crystal  functional  remark  Schottky barrier height for electrons [eV]  Schottky barrier height for holes [eV]
Ca2N/ZnO(0001) contact  r²SCAN with HSE06 band edges  this method failed its lab check  -0.38  2.88